crystal, case, method, remark, intensity-weighted centroid of the harmonic frequencies [cm-1]
α-cristobalite SiO2(101) with 4.9 single silanols per nm², "band of the antisymmetric deformation of CH3 bonded to Si (6 modes per cell) at the reacting site before the step O-SiMe3* + SiH2(NEt2)2 → O-SiH2(NEt2)* + SiMe3(NEt2) (earlier: SiMe3(NMe2) binds at O-H and loses NMe2 as HNMe2), 1.6 nm² cell", rev-vdW-DF2, such values missed their lab check in r2SCAN+rVV10, 1414